Relaxed structures from a DFT study of these cases:
- a Si dangling bond (backed by two Si and one O) with added S near the interface of SiO2 on Si0.75Ge0.25(001) strained to Si
- a Si dangling bond (backed by two Si and one O) near the interface of SiO2 on Si0.75Ge0.25(001) strained to Si

They can include metastable forms and reference structures, such as a clean host or a free molecule. Learned potentials proposed many of the starting structures, and made any amorphous part.

A periodic cell (Ge20H5O69SSi113, net moment 1 μB), relaxed in r2SCAN:
208
Lattice="10.8886 0 0 0 10.8886 0 0.5327 0.1803 30.2467" pbc="T T T"
O 2.795 8.248 0.144
O 8.274 2.724 0.251
S 2.241 3.542 0.297
Si 4.387 3.642 0.336
Si 1.658 7.132 0.607
Si 3.946 9.361 0.578
Si 7.216 1.543 0.717
Si 7.495 7.474 0.733
Si 1.449 1.537 0.808
Si 9.386 3.812 0.81
Si 9.243 9.205 0.806
Si 8.305 5.585 1.947
Si 5.588 8.263 1.921
Si 2.868 0.085 1.975
Si 2.731 5.56 2.024
Si 0.115 8.223 2.025
Si 5.643 2.747 2.064
Si 8.274 10.899 2.122
Si 10.881 2.698 2.22
Si 4.208 6.884 3.303
Si 4.195 1.434 3.379
Si 1.421 4.168 3.416
Si 6.943 4.218 3.357
Si 9.675 6.836 3.406
Si 1.475 9.621 3.355
Si 6.829 9.598 3.421
Si 9.569 1.348 3.54
Si 2.836 2.818 4.735
Si 8.271 8.232 4.724
Si 2.871 8.266 4.699
Ge 5.497 0.062 4.832
Si 8.256 2.831 4.779
Ge 5.511 5.508 4.755
Ge 0.101 10.883 4.842
Ge 10.969 5.478 4.857
Ge 1.492 1.444 6.173
Ge 6.912 1.469 6.197
Si 4.168 4.133 6.166
Si 9.598 4.106 6.224
Ge 1.522 6.912 6.158
Ge 6.926 6.883 6.166
Si 9.594 9.527 6.195
Si 4.138 9.566 6.199
Si 2.817 0.048 7.57
Si 8.278 0.047 7.557
Si 5.521 2.81 7.567
Si 10.979 2.768 7.576
Si 2.848 5.5 7.555
Si 8.263 5.48 7.565
Si 5.526 8.234 7.555
Si 10.984 8.216 7.556
Si 4.163 1.438 8.898
Si 9.617 1.408 8.941
Si 1.488 4.115 8.903
Si 6.915 4.127 8.932
Si 9.634 6.84 8.9
Si 4.185 6.87 8.933
Si 1.455 9.566 8.918
Si 6.902 9.58 8.909
Si 8.277 8.207 10.239
Ge 5.505 0.063 10.282
Si 2.855 2.789 10.291
Si 8.275 2.784 10.311
Ge 10.983 5.445 10.286
Ge 5.542 5.477 10.322
Si 2.829 8.24 10.294
Ge 10.972 10.902 10.326
Ge 1.516 1.412 11.701
Ge 6.873 1.448 11.721
Si 4.193 4.104 11.722
Si 9.638 4.097 11.718
Ge 1.497 6.825 11.689
Ge 6.961 6.867 11.713
Si 9.577 9.507 11.671
Si 4.149 9.604 11.697
Si 10.919 8.13 13.023
Si 5.54 8.27 13.01
Si 8.204 10.857 13.008
Si 11.017 2.752 13.068
Si 2.886 5.465 13.092
Si 8.317 5.461 13.11
Si 2.841 10.937 13.149
Si 5.516 2.809 13.18
Si 9.591 1.315 14.272
Si 1.403 9.457 14.325
Si 1.533 4.084 14.429
Si 4.253 6.917 14.381
Si 6.863 9.554 14.445
Si 6.963 4.156 14.515
Si 9.636 6.821 14.514
Si 4.168 1.442 14.579
Si 10.884 10.773 15.603
Si 8.357 2.674 15.724
Si 2.79 8.185 15.708
Ge 11.068 5.428 15.844
Ge 5.753 5.761 15.843
Si 8.265 8.244 15.81
Ge 5.559 10.935 15.923
Si 3.006 2.995 15.958
O 1.068 0.908 16.307
Si 10.064 3.625 17.01
Si 4.192 4.625 17.084
Si 1.803 6.598 17.126
Si 3.944 9.622 17.114
Si 9.409 9.774 17.115
Si 7.282 1.174 17.164
Si 0.804 2.014 17.464
O 2.307 2.644 17.462
Ge 6.938 7.186 17.488
O 3.016 5.631 17.655
O 8.356 10.921 17.664
H 3.021 10.54 17.839
O 5 3.995 18.348
H 9.642 3.981 18.376
O 1.105 7.251 18.442
O 9.979 8.985 18.441
O 6.778 2.015 18.467
Si 5.342 8.558 18.605
O 11.211 1.198 18.777
Si 6.295 3.418 19.113
O 7.528 4.48 19.146
O 9.592 6.419 19.159
Si 10.624 7.682 19.174
Si 8.01 6.031 19.357
O 5.936 9.846 19.455
O 4.78 7.507 19.744
Si 10.914 1.209 20.363
O 5.805 3.124 20.607
O 9.32 1.133 20.707
O 11.032 8.116 20.677
O 0.642 2.582 20.92
O 7.762 6.345 20.943
O 4.653 0.774 21.023
Si 5.637 10.387 20.959
O 0.699 10.753 20.985
O 3.231 2.93 21.271
Si 4.58 7.634 21.352
Si 4.703 2.33 21.475
O 1.566 4.948 21.629
Si 10.939 9.414 21.637
O 7.037 10.854 21.587
O 3.055 7.224 21.686
Si 8.592 0.221 21.846
Si 1.755 3.329 21.811
O 4.932 9.166 21.771
O 9.36 9.685 21.899
O 5.535 6.631 22.177
Si 7.04 6.08 22.375
Si 2.352 6.039 22.531
O 7.051 4.508 22.8
O 5.233 2.511 22.997
O 0.809 9.134 23.027
O 8.738 0.953 23.267
O 1.482 2.826 23.321
O 3.49 5.174 23.291
O 7.721 6.924 23.575
O 1.438 6.68 23.689
Si 6.257 3.487 23.794
H 1.961 3.22 24.056
Si 0.705 8.024 24.196
O 10.069 7.619 24.432
Si 8.132 1.202 24.735
O 7.229 2.547 24.676
O 5.416 4.412 24.821
Si 3.973 5.118 24.822
Si 8.62 7.153 24.898
O 7.269 10.79 25.216
O 4.076 6.602 25.439
O 2.85 4.204 25.558
O 1.33 8.601 25.556
O 9.403 1.471 25.693
O 8.701 5.765 25.739
O 8.054 8.328 25.853
O 5.531 8.783 25.954
H 2.929 10.522 25.957
Si 6.984 9.495 26.162
O 0.863 2.671 26.367
Si 4.596 7.613 26.595
Si 2.223 9.426 26.628
Si 10.238 2.258 26.82
Si 2.141 3.539 26.85
O 9.433 3.618 27.184
Si 9.003 5.182 27.219
O 3.312 8.364 27.243
O 5.457 3.976 27.443
O 5.553 1.178 27.545
O 3.251 2.558 27.526
O 5.407 6.684 27.662
O 7.086 9.98 27.712
O 1.658 4.742 27.81
O 1.265 10.053 27.778
O 10.234 6.05 27.864
O 10.393 1.216 28.049
Si 4.817 2.566 27.955
O 7.646 5.319 28.102
Si 6.032 5.293 28.224
Si 6.248 11.029 28.622
Si 0.602 5.519 28.763
Si 11.271 10.961 28.786
O 1.395 6.705 29.536
O 5.113 10.22 29.467
O 7.266 0.901 29.628
O 5.077 2.542 29.551
H 7.709 7.381 29.557
O 10.271 9.975 29.591
O 1.378 0.849 29.809
O 10.811 4.471 29.784
O 5.568 5.117 29.784

A periodic cell (Ge20H5O69SSi113, charge -1), relaxed in r2SCAN:
208
Lattice="10.8886 0 0 0 10.8886 0 0.5327 0.1803 30.2467" pbc="T T T"
S 2.047 3.361 0.17
O 2.791 8.23 0.155
O 8.253 2.71 0.277
Si 4.224 3.886 0.481
Si 1.688 7.077 0.636
Si 3.929 9.346 0.602
Si 1.394 1.438 0.799
Si 7.178 1.548 0.759
Si 9.37 3.796 0.822
Si 7.476 7.438 0.774
Si 9.214 9.166 0.816
Si 2.916 5.459 1.892
Si 5.58 8.253 1.945
Si 2.85 0.056 1.998
Si 5.586 2.754 2.035
Si 8.285 5.549 1.984
Si 0.116 8.189 2.01
Si 8.274 10.89 2.123
Si 10.892 2.668 2.204
Si 1.494 4.147 3.323
Si 4.183 6.872 3.302
Si 4.2 1.413 3.38
Si 6.906 4.176 3.37
Si 9.679 6.814 3.405
Si 1.455 9.592 3.364
Si 6.84 9.586 3.427
Si 9.559 1.351 3.543
Si 2.837 2.799 4.721
Si 2.862 8.247 4.701
Si 8.277 8.21 4.726
Ge 5.496 0.041 4.832
Si 8.242 2.815 4.787
Ge 0.128 5.434 4.797
Ge 5.495 5.5 4.752
Ge 0.087 10.876 4.838
Ge 1.517 6.881 6.148
Ge 1.493 1.429 6.164
Ge 6.905 1.449 6.203
Si 4.162 4.115 6.162
Si 9.621 4.093 6.193
Ge 6.923 6.862 6.162
Si 4.137 9.544 6.196
Si 9.591 9.514 6.195
Si 8.278 5.461 7.545
Si 10.983 8.193 7.546
Si 5.515 2.796 7.566
Si 10.979 2.752 7.566
Si 2.844 5.48 7.553
Si 5.525 8.214 7.553
Si 2.818 10.919 7.563
Si 8.273 10.918 7.559
Si 4.158 1.423 8.896
Si 9.617 1.394 8.935
Si 1.484 4.098 8.901
Si 6.923 4.112 8.919
Si 9.631 6.825 8.896
Si 4.183 6.852 8.93
Si 1.455 9.546 8.908
Si 6.897 9.563 8.909
Si 8.274 8.191 10.237
Si 2.851 2.773 10.29
Si 8.275 2.77 10.307
Ge 10.979 5.43 10.283
Ge 5.547 5.46 10.313
Si 2.828 8.224 10.29
Ge 5.5 10.938 10.281
Ge 10.972 10.885 10.317
Ge 1.511 1.395 11.698
Ge 6.87 1.435 11.718
Si 4.194 4.091 11.716
Si 9.635 4.085 11.717
Ge 1.493 6.812 11.687
Ge 6.957 6.853 11.711
Si 9.575 9.494 11.666
Si 4.145 9.591 11.695
Si 10.916 8.119 13.023
Si 5.536 8.257 13.009
Si 8.202 10.844 13.005
Si 11.015 2.738 13.065
Si 8.314 5.449 13.11
Si 2.886 5.452 13.088
Si 2.837 10.924 13.149
Si 5.513 2.797 13.178
Si 9.588 1.304 14.271
Si 1.399 9.447 14.328
Si 1.531 4.072 14.427
Si 4.248 6.906 14.383
Si 6.859 9.543 14.443
Si 6.958 4.146 14.515
Si 9.63 6.811 14.513
Si 4.163 1.432 14.578
Si 10.878 10.762 15.603
Si 8.353 2.663 15.721
Si 2.786 8.175 15.712
Ge 11.066 5.419 15.841
Ge 5.747 5.75 15.846
Si 8.255 8.231 15.813
Ge 5.557 10.927 15.921
Si 3 2.984 15.959
O 1.058 0.892 16.321
Si 10.058 3.618 17.007
Si 4.186 4.614 17.086
Si 1.798 6.587 17.128
Si 3.941 9.617 17.114
Si 9.4 9.762 17.112
Si 7.279 1.166 17.164
Si 0.795 2.007 17.468
O 2.299 2.634 17.465
Ge 6.926 7.179 17.497
O 3.01 5.619 17.66
O 8.351 10.912 17.667
H 3.018 10.537 17.837
O 4.995 3.986 18.352
H 9.632 3.977 18.372
O 1.095 7.236 18.446
O 9.973 8.975 18.438
O 6.778 2.01 18.469
Si 5.332 8.556 18.613
O 11.199 1.203 18.788
Si 6.29 3.41 19.117
O 7.521 4.476 19.158
O 9.581 6.412 19.168
Si 10.616 7.673 19.175
Si 7.998 6.028 19.37
O 5.935 9.838 19.468
O 4.753 7.513 19.751
Si 10.907 1.209 20.375
O 5.802 3.113 20.611
O 9.315 1.139 20.724
O 11.021 8.113 20.676
O 0.644 2.575 20.935
O 4.647 0.767 21.027
O 7.753 6.344 20.956
Si 5.634 10.383 20.97
O 0.69 10.748 20.987
O 3.231 2.922 21.282
Si 4.561 7.635 21.361
Si 4.703 2.322 21.485
O 1.572 4.943 21.62
Si 10.926 9.41 21.639
O 7.031 10.859 21.599
O 3.036 7.232 21.703
Si 1.757 3.327 21.824
O 4.926 9.163 21.781
Si 8.586 0.225 21.864
O 9.346 9.685 21.895
O 5.517 6.624 22.172
Si 7.023 6.083 22.389
Si 2.333 6.038 22.54
O 7.034 4.512 22.809
O 5.237 2.501 23.003
O 0.791 9.128 23.029
O 8.74 0.951 23.285
O 1.483 2.836 23.335
O 3.47 5.188 23.311
O 7.688 6.935 23.59
O 1.374 6.662 23.668
Si 6.246 3.49 23.809
H 1.944 3.238 24.079
Si 0.67 8.013 24.196
O 10.027 7.646 24.438
O 7.235 2.561 24.679
Si 8.131 1.213 24.755
O 5.39 4.405 24.824
Si 3.95 5.119 24.848
Si 8.583 7.168 24.921
O 7.25 10.809 25.218
O 4.062 6.605 25.456
O 1.328 8.568 25.542
O 2.812 4.209 25.561
O 9.397 1.478 25.717
O 8.672 5.777 25.75
O 8.01 8.348 25.868
O 5.488 8.82 25.925
H 2.86 10.533 25.978
Si 6.94 9.522 26.171
O 0.856 2.661 26.405
Si 4.584 7.639 26.597
Si 2.178 9.413 26.636
Si 10.227 2.261 26.859
Si 2.128 3.551 26.88
O 9.423 3.632 27.191
Si 8.99 5.2 27.238
O 3.29 8.376 27.245
O 3.257 2.603 27.547
O 5.423 4.064 27.464
O 5.522 1.27 27.652
O 5.443 6.755 27.651
O 7.018 10.024 27.711
O 1.619 4.772 27.799
O 10.228 6.085 27.84
O 1.166 9.998 27.754
O 10.372 1.209 28.082
Si 4.803 2.674 28.066
O 7.642 5.344 28.124
Si 6.024 5.358 28.268
Si 6.203 0.174 28.663
Si 0.572 5.537 28.773
Si 11.189 10.886 28.798
O 5.076 10.228 29.491
O 5.067 2.755 29.646
O 1.385 6.698 29.556
H 7.7 7.364 29.592
O 10.15 9.9 29.551
O 7.234 0.893 29.675
O 10.702 4.514 29.76
O 5.542 5.254 29.81
O 1.307 0.651 29.877

A periodic cell (Ge20H5O69SSi113, net moment 1 μB), relaxed in r2SCAN:
208
Lattice="10.8886 0 0 0 10.8886 0 0.5327 0.1803 30.2467" pbc="T T T"
S 1.396 2.942 0.145
O 2.828 8.198 0.141
O 8.273 2.754 0.242
Si 4.444 4.089 0.611
Si 1.666 7.099 0.567
Si 3.96 9.301 0.619
Si 1.277 1.014 0.829
Si 7.234 1.58 0.762
Si 9.317 3.894 0.825
Si 7.462 7.398 0.783
Si 9.162 9.119 0.764
Si 2.836 5.409 1.816
Si 5.595 8.221 1.947
Si 0.077 2.761 2.047
Si 0.109 8.185 1.97
Si 5.683 2.771 2.08
Si 8.251 5.561 2.051
Si 2.89 10.83 2.065
Si 8.305 10.879 2.085
Si 1.501 4.126 3.339
Si 4.197 6.788 3.25
Si 9.65 1.345 3.446
Si 4.21 1.424 3.353
Si 9.697 6.822 3.403
Si 1.466 9.506 3.391
Si 6.86 9.585 3.407
Si 6.958 4.164 3.45
Si 2.857 2.785 4.721
Si 2.878 8.155 4.689
Si 8.295 8.217 4.718
Ge 5.512 0.039 4.803
Si 8.33 2.781 4.772
Ge 0.142 5.44 4.794
Ge 5.502 5.472 4.77
Ge 0.12 10.864 4.807
Ge 6.941 6.86 6.149
Ge 1.512 1.409 6.154
Ge 6.946 1.428 6.175
Si 4.174 4.094 6.175
Si 9.662 4.076 6.192
Ge 1.539 6.846 6.17
Si 4.158 9.51 6.152
Si 9.611 9.519 6.18
Si 5.552 2.774 7.55
Si 8.297 5.447 7.526
Si 5.544 8.207 7.541
Si 11.001 8.189 7.533
Si 2.842 10.887 7.534
Si 11.011 2.736 7.567
Si 2.861 5.451 7.572
Si 8.293 10.904 7.554
Si 4.186 1.395 8.871
Si 9.635 1.384 8.928
Si 1.505 4.074 8.913
Si 6.946 4.1 8.907
Si 4.204 6.842 8.923
Si 9.648 6.814 8.879
Si 1.476 9.534 8.897
Si 6.916 9.55 8.902
Si 8.292 8.175 10.227
Si 2.88 2.745 10.28
Si 8.293 2.76 10.3
Ge 5.569 5.449 10.302
Ge 10.993 5.419 10.276
Si 2.845 8.212 10.282
Ge 5.519 10.922 10.274
Ge 10.992 10.874 10.307
Ge 1.531 1.38 11.691
Ge 6.885 1.426 11.709
Si 4.214 4.077 11.703
Si 9.649 4.076 11.711
Ge 1.508 6.801 11.679
Ge 6.975 6.841 11.705
Si 9.593 9.483 11.654
Si 4.161 9.577 11.689
Si 10.932 8.11 13.015
Si 5.55 8.243 13.002
Si 8.217 10.832 12.991
Si 11.033 2.729 13.055
Si 2.903 5.439 13.075
Si 8.328 5.439 13.106
Si 2.853 10.91 13.144
Si 5.53 2.789 13.17
Si 9.6 1.296 14.256
Si 1.415 9.435 14.323
Si 1.548 4.062 14.417
Si 4.261 6.893 14.378
Si 6.873 9.534 14.432
Si 6.97 4.14 14.511
Si 9.642 6.806 14.506
Si 4.177 1.425 14.569
Si 10.889 10.755 15.589
Si 8.368 2.656 15.709
Si 2.802 8.166 15.71
Ge 11.083 5.416 15.825
Ge 5.758 5.74 15.847
Si 8.263 8.223 15.807
Ge 5.573 10.921 15.909
Si 3.014 2.974 15.957
O 1.066 0.893 16.299
Si 10.07 3.621 16.989
Si 4.198 4.603 17.09
Si 1.809 6.579 17.126
Si 3.954 9.621 17.105
Si 9.41 9.758 17.099
Si 7.291 1.162 17.155
Si 0.798 2.004 17.449
O 2.306 2.623 17.458
Ge 6.927 7.181 17.497
O 3.02 5.609 17.657
O 8.363 10.908 17.655
H 3.023 10.548 17.808
O 5.003 3.978 18.36
H 9.646 3.984 18.353
O 1.098 7.221 18.441
O 9.984 8.968 18.42
O 6.787 2.005 18.458
Si 5.338 8.568 18.616
O 11.176 1.198 18.758
Si 6.309 3.406 19.112
O 7.538 4.471 19.135
O 9.581 6.412 19.172
Si 10.619 7.669 19.166
Si 7.999 6.024 19.366
O 5.957 9.843 19.471
O 4.74 7.536 19.754
Si 10.912 1.224 20.35
O 5.845 3.118 20.617
O 9.328 1.178 20.739
O 11.016 8.122 20.665
O 0.681 2.586 20.882
O 4.66 0.783 21.015
O 7.735 6.325 20.953
Si 5.651 10.4 20.968
O 0.694 10.76 20.957
O 3.265 2.946 21.264
Si 4.552 7.665 21.364
Si 4.729 2.334 21.477
O 1.61 4.953 21.572
Si 10.924 9.429 21.612
O 7.039 10.894 21.605
O 3.025 7.272 21.72
Si 1.782 3.339 21.781
O 4.937 9.188 21.785
Si 8.596 0.257 21.869
O 9.349 9.714 21.884
O 5.501 6.647 22.175
Si 7.007 6.113 22.391
Si 2.314 6.058 22.519
O 6.996 4.561 22.877
O 5.239 2.512 23.005
O 0.786 9.148 23.004
O 8.749 0.971 23.304
O 1.487 2.853 23.292
O 3.445 5.245 23.345
O 1.268 6.641 23.592
O 7.69 7.008 23.556
Si 6.214 3.505 23.84
H 1.927 3.268 24.04
Si 0.651 8.022 24.151
O 10.005 7.751 24.492
O 7.222 2.58 24.701
Si 8.106 1.224 24.759
O 5.32 4.359 24.885
Si 3.912 5.138 24.879
Si 8.558 7.221 24.905
O 7.205 10.818 25.184
O 4.073 6.602 25.53
O 1.423 8.517 25.458
O 2.731 4.272 25.583
O 8.655 5.785 25.669
O 9.335 1.454 25.787
O 7.942 8.354 25.895
O 5.435 8.86 25.963
H 2.806 10.566 26.043
Si 6.893 9.559 26.166
O 0.798 2.68 26.401
Si 4.553 7.673 26.648
Si 2.135 9.391 26.61
Si 10.189 2.257 26.893
Si 2.039 3.599 26.881
O 9.409 3.653 27.212
Si 8.989 5.229 27.156
O 3.248 8.398 27.288
O 3.166 2.68 27.585
O 5.369 4.159 27.618
O 0.996 9.895 27.647
O 10.221 6.154 27.711
O 6.954 10.153 27.682
O 5.415 6.84 27.75
O 5.405 1.422 27.873
O 1.555 4.779 27.863
O 10.395 1.212 28.134
O 7.655 5.414 28.05
Si 4.652 2.818 28.201
Si 6.067 5.461 28.314
Si 6.16 0.24 28.704
Si 11.393 5.654 28.727
Si 11.061 10.742 28.744
O 9.944 9.796 29.442
O 1.376 6.807 29.459
O 5.085 10.238 29.536
H 7.734 7.311 29.597
O 7.197 0.971 29.697
O 4.618 3.038 29.805
O 10.563 4.806 29.811
O 1.212 0.196 29.947
O 5.792 5.366 29.918

A periodic cell (Ge20H5O69SSi113, net moment 1 μB), relaxed in r2SCAN:
208
Lattice="10.8886 0 0 0 10.8886 0 0.5327 0.1803 30.2467" pbc="T T T"
O 2.87 8.193 0.148
O 8.301 2.812 0.293
S 1.09 2.585 0.36
Si 4.392 4.1 0.628
Si 1.681 7.126 0.569
Si 3.991 9.298 0.65
Si 1.101 0.545 0.759
Si 7.258 1.622 0.767
Si 7.468 7.458 0.774
Si 9.201 9.158 0.762
Si 9.276 4 0.898
Si 2.837 5.452 1.844
Si 0.126 8.204 1.984
Si 5.621 8.247 1.972
Si 8.331 0.019 2.074
Si 5.667 2.783 2.066
Si 8.195 5.641 2.076
Si 2.887 10.786 2.078
Si 10.897 2.963 2.189
Si 4.192 1.434 3.332
Si 4.237 6.797 3.272
Si 9.734 1.336 3.403
Si 1.528 4.222 3.41
Si 9.695 6.853 3.415
Si 1.508 9.47 3.433
Si 6.885 9.623 3.417
Si 6.96 4.162 3.45
Si 2.869 2.802 4.729
Si 8.382 2.779 4.738
Si 2.912 8.137 4.73
Si 8.308 8.251 4.734
Ge 5.511 0.067 4.798
Ge 0.143 5.505 4.842
Ge 5.524 5.466 4.791
Ge 0.16 10.856 4.812
Ge 1.529 1.419 6.161
Ge 6.975 1.447 6.155
Si 4.189 4.099 6.192
Si 9.673 4.087 6.193
Ge 1.561 6.868 6.221
Ge 6.96 6.874 6.155
Si 4.183 9.525 6.164
Si 9.633 9.539 6.195
Si 5.584 2.783 7.549
Si 8.313 5.458 7.532
Si 2.861 10.9 7.542
Si 0.134 2.746 7.57
Si 2.875 5.449 7.597
Si 5.564 8.216 7.551
Si 11.018 8.216 7.56
Si 8.306 10.92 7.557
Si 4.213 1.403 8.873
Si 9.647 1.396 8.934
Si 1.518 4.072 8.927
Si 6.963 4.113 8.915
Si 9.666 6.822 8.887
Si 4.22 6.851 8.933
Si 1.495 9.555 8.916
Si 6.936 9.558 8.909
Si 8.309 8.181 10.235
Si 2.901 2.746 10.286
Si 8.308 2.77 10.308
Ge 11.008 5.424 10.283
Ge 5.584 5.457 10.312
Si 2.86 8.221 10.292
Ge 5.536 10.926 10.28
Ge 11.004 10.89 10.319
Ge 1.549 1.387 11.701
Ge 6.899 1.431 11.714
Si 4.229 4.081 11.71
Si 9.664 4.083 11.719
Ge 1.523 6.805 11.685
Ge 6.99 6.848 11.712
Si 9.609 9.489 11.661
Si 4.177 9.583 11.697
Si 10.946 8.113 13.02
Si 5.563 8.246 13.009
Si 8.228 10.835 12.997
Si 11.049 2.734 13.061
Si 2.917 5.442 13.083
Si 8.341 5.443 13.112
Si 5.542 2.79 13.177
Si 2.868 10.912 13.152
Si 9.613 1.299 14.257
Si 1.43 9.434 14.327
Si 1.562 4.065 14.425
Si 4.274 6.895 14.385
Si 6.884 9.535 14.439
Si 6.983 4.14 14.514
Si 9.655 6.809 14.511
Si 4.189 1.426 14.578
Si 10.901 10.755 15.587
Si 8.379 2.656 15.712
Si 2.813 8.165 15.718
Ge 11.094 5.418 15.829
Si 8.273 8.222 15.811
Ge 5.769 5.737 15.851
Ge 5.582 10.918 15.917
Si 3.024 2.973 15.966
O 1.081 0.899 16.286
Si 10.081 3.623 16.992
Si 4.209 4.602 17.097
Si 1.819 6.577 17.132
Si 3.967 9.614 17.118
Si 9.422 9.759 17.098
Si 7.303 1.161 17.156
Si 0.804 2.001 17.443
O 2.313 2.619 17.465
Ge 6.942 7.171 17.501
O 3.032 5.61 17.663
O 8.375 10.907 17.656
H 3.037 10.539 17.825
O 5.016 3.978 18.366
H 9.658 3.983 18.357
O 1.104 7.214 18.447
O 9.992 8.962 18.416
O 6.798 2.002 18.458
Si 5.354 8.55 18.622
O 11.166 1.177 18.736
Si 6.32 3.4 19.117
O 7.55 4.464 19.145
O 9.584 6.408 19.184
Si 10.622 7.664 19.165
Si 8.004 6.018 19.382
O 5.981 9.826 19.468
O 4.771 7.519 19.77
Si 10.906 1.223 20.328
O 5.854 3.106 20.619
O 9.324 1.194 20.727
O 11.015 8.124 20.662
O 0.688 2.587 20.835
O 0.683 10.764 20.949
O 4.655 0.768 20.981
O 7.734 6.311 20.97
Si 5.658 10.396 20.956
O 3.269 2.915 21.25
Si 4.57 7.664 21.379
Si 4.733 2.311 21.463
O 1.667 4.948 21.463
Si 10.903 9.435 21.597
O 7.031 10.922 21.595
Si 1.789 3.341 21.731
O 3.036 7.287 21.721
O 4.954 9.189 21.787
Si 8.588 0.274 21.855
O 9.326 9.722 21.851
O 5.511 6.656 22.213
Si 7.015 6.105 22.416
Si 2.293 6.054 22.459
O 6.976 4.553 22.897
O 5.234 2.482 22.994
O 0.738 9.156 23.001
O 1.45 2.906 23.248
O 8.742 0.979 23.293
O 3.389 5.267 23.357
O 1.13 6.594 23.427
O 7.729 6.984 23.577
Si 6.187 3.485 23.842
H 1.873 3.329 24.001
Si 0.638 7.974 24.094
O 10.021 7.764 24.58
Si 8.096 1.22 24.749
O 7.196 2.566 24.706
O 5.265 4.321 24.877
Si 3.888 5.155 24.881
Si 8.567 7.21 24.946
O 7.211 10.803 25.174
O 1.59 8.356 25.316
O 4.129 6.612 25.517
O 2.693 4.347 25.624
O 8.663 5.774 25.712
O 9.326 1.462 25.768
O 7.922 8.341 25.922
O 5.428 8.883 26.012
H 2.762 10.51 26.016
Si 6.894 9.568 26.185
O 0.773 2.725 26.365
Si 2.115 9.293 26.517
Si 4.557 7.67 26.666
Si 10.191 2.244 26.879
Si 2.018 3.61 26.893
Si 8.985 5.199 27.196
O 9.395 3.62 27.259
O 3.227 8.366 27.288
O 0.807 9.714 27.385
O 3.133 2.652 27.557
O 5.338 4.147 27.655
O 6.97 10.2 27.686
O 10.227 6.111 27.755
O 5.412 6.832 27.771
O 5.372 1.441 27.956
O 1.56 4.719 27.968
O 10.456 1.151 28.065
O 7.643 5.388 28.08
Si 4.584 2.824 28.24
Si 6.052 5.448 28.338
Si 11.123 10.639 28.578
Si 6.183 0.266 28.734
Si 0.523 5.656 28.776
O 10.031 9.813 29.449
O 1.406 6.838 29.451
O 1.53 10.893 29.535
H 7.721 7.328 29.6
O 5.155 10.238 29.59
O 7.247 1.021 29.686
O 4.425 3.1 29.83
O 10.621 4.863 29.921
O 5.772 5.355 29.941
